Computed values

## Au3CoNi4 (#65)
PET-OMat-S (machine-learned potential) results
G_VRH: 56.20 GPa
polycrystalline Young's modulus (Hill): 151.9 GPa
isotropic Poisson ratio (VRH): 0.351
longitudinal wave velocity of the polycrystalline aggregate: 4.243 km/s
polycrystalline transverse sound velocity: 2.032 km/s
θD^el: 285.8 K

## SrCd5Se6 (C2/m)
PET-OMat-S (machine-learned potential) results
G_VRH: 24.60 GPa
polycrystalline Young's modulus (Hill): 62.41 GPa
isotropic Poisson ratio (VRH): 0.269
longitudinal wave velocity of the polycrystalline aggregate: 3.542 km/s
polycrystalline transverse sound velocity: 1.992 km/s
θD^el: 225.4 K

## Pd2NiPtGe2 (P-4m2)
MACE-MPA-0 (machine-learned potential) results
G_VRH: 33.60 GPa
polycrystalline Young's modulus (Hill): 94.35 GPa
elastic stiffness constant C11: 184.5 GPa
elastic stiffness constant C12: 158.1 GPa
elastic stiffness constant C13: 132.5 GPa
elastic stiffness constant C33: 270.3 GPa

## BaZnGa2Cd (I-4m2)
PET-MAD-S 1.6 (machine-learned potential) results
G_VRH: 27.86 GPa
polycrystalline Young's modulus (Hill): 69.98 GPa
elastic stiffness constant C11: 84.48 GPa
elastic stiffness constant C12: 19.12 GPa
elastic stiffness constant C13: 38.44 GPa
elastic stiffness constant C33: 69.36 GPa

## B2S4Sr (#66)
BEEF-vdW results
G_VRH: 25.55 GPa
polycrystalline Young's modulus (Hill): 63.85 GPa
ΔE relative to R-3: 4.49 meV/atom
isotropic Poisson ratio (VRH): 0.250
longitudinal wave velocity of the polycrystalline aggregate: 5.219 km/s

## Co2NbTa (#11)
MACE-MPA-0 (machine-learned potential) results
G_VRH: 57.41 GPa
polycrystalline Young's modulus (Hill): 158.1 GPa
isotropic Poisson ratio (VRH): 0.377
longitudinal wave velocity of the polycrystalline aggregate: 5.062 km/s
polycrystalline transverse sound velocity: 2.250 km/s
θD^el: 311.1 K

## Ba4SSe3 (#166)
PET-MAD-S 1.6 (machine-learned potential) results
G_VRH: 24.85 GPa
polycrystalline Young's modulus (Hill): 61.97 GPa
elastic stiffness constant C11: 72.55 GPa
elastic stiffness constant C12: 22.00 GPa
elastic stiffness constant C13: 28.16 GPa
elastic stiffness constant C33: 65.36 GPa

## La4NbSSe2 (#69)
SevenNet-l3i5 (machine-learned potential) results
G_VRH: 15.35 GPa
polycrystalline Young's modulus (Hill): 41.68 GPa
isotropic Poisson ratio (VRH): 0.357
longitudinal wave velocity of the polycrystalline aggregate: 3.314 km/s
polycrystalline transverse sound velocity: 1.561 km/s
θD^el: 173.0 K